r2SCAN run on trigonal Si4C4HF (P3m1, trigonal) finished: atomic volume = 10.5 Å³ per atom